Simulation summary

Calculations on Y6C2N in C2/m with LDA yield a DOS near EF (about ±0.2 eV) of 0.922 states/eV per atom.

Calculations on Fe3 Si2 W1 in P4/mmm, #123 with SCAN+rVV10 yield a computed energy band gap of 0.00 eV.

With r2SCAN, we obtain for Ba1 Ca1 In2 Rh4 in P2/m, #10 (+3.6% biaxial strain parallel to (001)) a longest In bond length in the first coordination shell of 2.740 angstrom and a (001) out-of-plane strain of -3.116 %.

Calculations on Lu1 Rb1 Te2 in P63/mmc, #194 with PBEsol yield a computed direct gap Eg,dir of 2.016 eV.